Formula, Space group, Theory, Remark, Calculated band gap [eV]
MgAl2SnSb4, I-4, G0W0 with spin-orbit coupling, -, 0.84
HoCuO2, R-3m, HSE06 hybrid DFT, 4f levels left out, 3.92
CsAlTe2, C2/c, HSE06 hybrid DFT, -, 2.78
Si₃Te₂O₁₂, R3̄, HSE06 hybrid DFT, -, 4.97
Sc₇HfV₇O₃₂C, Fmm2, HSE06 hybrid DFT, -, 3.77
TaAlN₂, P6₃/mmc, DD-RSH-CAM with spin-orbit coupling, -, 1.59
Au₇Li, I4/mmm, r2SCAN meta-GGA, -, 0.00
CuP₁₅, P1̄, DD-r2SCANH with spin-orbit coupling, -, 2.22
Zn₃TeSe₂, P3m1, HSE06 hybrid DFT, -, 1.38
NaSr4GaAs2Te3, P21/c, r2SCANh, -, 2.02
WTa₂O₈, Cmm2, HSE06 hybrid DFT, -, 3.24
TaZnGaAl, Pmmm, r2SCAN meta-GGA, -, 0.00